## oxidative addition NiCl2(g) + CH3CH2I(g) → Ni(C2H5)Cl2I(g)
ωB97X-D3(BJ) results
remark: spin-contaminated; a ground state's spin is unsure; a species has a lower, rearranged form
C-I distance (broken bond, in the product): 3.63 Å
C-I Mayer bond order (broken bond, in the product): 0.00
Ni-C distance (new bond in the product): 2.00 Å
Ni-C Mayer bond order (new bond in the product): 0.72
Ni-I distance (new bond in the product): 2.61 Å
Ni-I Mayer bond order (new bond in the product): 0.57

## reactant complex of the gas-phase oxidative addition Cu(acac) + CH3CH2I → Cu(C2H5)(acac)I, singlet; acac: acetylacetonate
ωB97X-D3(BJ) results
C-I distance (bond that the reaction breaks): 2.14 Å
C-I Mayer bond order (bond that the reaction breaks): 1.00
Cu-C distance (bond that the reaction forms): 3.35 Å
Cu-C Mayer bond order (bond that the reaction forms): 0.00
Cu-I distance (bond that the reaction forms): 2.45 Å
Cu-I Mayer bond order (bond that the reaction forms): 0.63

## gas-phase IrCl3 + CH3CH2I → Ir(C2H5)Cl3I oxidative addition transition state, triplet pathway
ωB97X-D3(BJ) results
C-I distance (breaking bond): 2.57 Å
C-I Mayer bond order (breaking bond): 0.46
Ir-C distance (forming bond): 2.11 Å
Ir-C Mayer bond order (forming bond): 0.63
Ir-I distance (forming bond): 2.65 Å
Ir-I Mayer bond order (forming bond): 0.65

## gas-phase Pt(CH2CHCH2)2 + CH3CH2I → Pt(CH2CHCH2)2(C2H5)I oxidative addition transition state, on the singlet surface
ωB97X-D3(BJ) results
C-I distance (breaking bond): 2.42 Å
C-I Mayer bond order (breaking bond): 0.68
Pt-C distance (forming bond): 2.35 Å
Pt-C Mayer bond order (forming bond): 0.36
Pt-I distance (forming bond): 2.61 Å
Pt-I Mayer bond order (forming bond): 0.51

## initial complex formed between Mo(C6H6)(CO)2 and CH3CH2I in the gas phase before the oxidative-addition step that yields Mo(C2H5)(C6H6)I(CO)2, spin-zero state
ωB97X-D3(BJ) results
C-I distance (bond that the reaction breaks): 2.13 Å
C-I Mayer bond order (bond that the reaction breaks): 0.99
Mo-C distance (bond that the reaction forms): 3.90 Å
Mo-C Mayer bond order (bond that the reaction forms): 0.00
Mo-I distance (bond that the reaction forms): 2.74 Å
Mo-I Mayer bond order (bond that the reaction forms): 0.59

## reactant complex of the gas-phase oxidative addition Ru(acac)2(CO) + CH3CH2I → Ru(C2H5)(acac)2I(CO), singlet; acac: acetylacetonate
ωB97X-D3(BJ) results
C-I distance (bond that the reaction breaks): 2.13 Å
C-I Mayer bond order (bond that the reaction breaks): 1.00
Ru-C distance (bond that the reaction forms): 3.62 Å
Ru-C Mayer bond order (bond that the reaction forms): 0.00
Ru-I distance (bond that the reaction forms): 2.65 Å
Ru-I Mayer bond order (bond that the reaction forms): 0.63